HfSe4Ta [P-3m1, No. 164] / mBEEF / DOS near EF (about ±0.4 eV): 0.332 states/eV per atom
AlTi2W [Fm-3m, No. 225], neutral point defect W(Al), calculated in a cell of 32 atoms / r2SCAN (remark: doubtful: the average over energy may be far from the value at the Fermi level itself, and can even change the other way) / DOS near EF (about ±0.4 eV): 0.782 states/eV per atom